Calculated properties

At the PBEsol level, paratellurite (TeO2) (+1.2% uniaxial deformation along [100]) shows a ΔE vs. the undeformed cell of 0.181 meV per atom and a uniaxial stress σ (positive in tension) of 0.342 GPa.
According to LDA, Ge2Si5C [Pmm2] has a V/N of 17.4 A^3/atom.
At the GAM level, InGa2P3 [I-4m2] (at 2 GPa) shows a softest optical mode frequency at q = 0 (negative if unstable) of 79.50 cm-1.
According to HSE06, KNa2As [Fm-3m] (using the KNa2Sb cell parameters) has a computed band gap of 0.59 eV.
At the HSE06 level, YCo3B2 [P6/mmm] (at 20 GPa) shows a DOS near EF (about ±0.2 eV) of 0.287 states/eV per atom.
According to LDA, ZnBiP [I212121] has a formation enthalpy of 0.08 eV per atom.
According to HSE06, Y2PdTe [R-3m] has a formation enthalpy of -1.24 eV per atom.
At the rMS-RPBEl level, Zn3IrAu2 [P4/mmm] shows a DOS near EF (about ±0.2 eV) of 0.250 states/eV per atom.
At the r2SCAN+D3(BJ)-ATM level, Cs2SeF2Br3Cl [Fmm2] (remark: doubtful) shows a harmonic mean of the directional hole effective masses of 1.656 mₑ.
At the SevenNet-0 (machine-learned potential) level, NaLi2Sb [Amm2] shows a V/N of 29.9 A^3/atom.
At the r2SCAN+rVV10 level, Li4SrSb2 [R-3m] shows a CBM effective mass of 0.37 mₑ.
At the M06-SX level, Hg3SSe2 [Cc] shows a computed band gap of 0.23 eV.